First-principles data

* diamond cubic Si (Fd-3m), Ge on Si's site next to Zn on Si's site, charge -1, spin 1/2, about Cs symmetry, nucleus: Si with 4 Si at 2.35 to 2.36 Å, 5.95 Å from the atom with the most spin, mean of 2 alike: r2SCAN on HSE06 geometries (remark: sensitive to the k-mesh) net spin on the atom (in its Voronoi cell) 0.029 electrons
* 4H-SiC (No. 186), complex formed by a hydrogen interstitial and a vacancy on the silicon sublattice, 4H polytype, charge 0, spin 3/2, on the hexagonal site of Si, about C3v symmetry, nucleus: Si with 4 C at 1.88 to 1.89 Å, 4.61 Å from the atom with the most spin, mean of 3 alike: PBEsol on HSE06 geometries (remark: a state with opposed spins is lower; not HSE06's ground state) net spin on the atom (in its Voronoi cell) 0.008 electrons
* monoclinic HfO2 (P21/c), Ta on Hf's site, charge 0, spin 1/2, about C1 symmetry, nucleus: Hf with 7 O at 2.04 to 2.24 Å, 3.42 Å from the atom with the most spin: r2SCAN on HSE06 geometries net spin on the atom (in its Voronoi cell) 0.011 electrons
* beta-Si3N4 (P63/m), vacancy of N, charge 0, spin 1/2, on the N site with 3 Si at a mean 1.73 Å, about Cs symmetry, nucleus: Si with 3 N at 1.75 to 1.77 Å, 2.99 Å from the atom with the most spin: PBEsol on HSE06 geometries net spin on the atom (in its Voronoi cell) 0.108 electrons
* α-quartz SiO2 (No. 154), carbon incorporated on the silicon sublattice, charge -1, spin 1/2, about C1 symmetry, nucleus: Si with 4 O at 1.60 to 1.63 Å, 2.9 Å from the atom with the most spin: DFT-HSE06 (remark: this charge is never the stable one) net spin on the atom (in its Voronoi cell) 0.021 electrons, net s spin on the atom (in its PAW sphere) 0.006 electrons, net p spin on the atom (in its PAW sphere) 0.009 electrons, net d spin on the atom (in its PAW sphere) 0.004 electrons